Computed values

formula  symmetry  case  functional  remark  isotropic part of the ⁸⁹Y hyperfine tensor [MHz]  anisotropic ⁸⁹Y hyperfine parameter b (A∥ = a + 2b) [MHz]
cubic Y₂O₃  #206  V_{Y}–Hᵢ center, charge -1, spin 1/2, on the Y site with 6 O at a mean 2.28 Å, about C1 symmetry, nucleus: Y with 6 O at 2.12 to 2.39 Å, 2.39 Å from the atom with the most spin  PBEsol on HSE06 geometries  this charge is never the stable one; the isotropic part lacks core polarization  4.52  0.15